Calculations on H_i defect in amorphous In-Ga oxide, cation ratio In:Ga = 1:2 (180-atom supercell, sample 6, EF at the CBM, referenced to ½H2) with r2SCAN (remark: a learned potential made the glass; not checked against measurements) yield an E_f at the most stable site (q = +1) of -0.90 eV, a formation energy at the most stable site in charge state -1 (hydride only at charge -1) of 0.65 eV and a formation energy at the energetically preferred site for a hydroxyl beside a pair of trapped electrons, net charge -1 of 0.23 eV.
Calculations on oxygen vacancy (V_O) in amorphous InGaZnO4 quenched at 270 K/ps (168-atom supercell, sample 7, EF at the CBM, referenced to ½O2) with DD-PBE0 (remark: a learned potential made the glass; not checked against measurements; corrected for the glass's own relaxation) yield an E_f at the most stable site (q = +2) of 2.79 eV.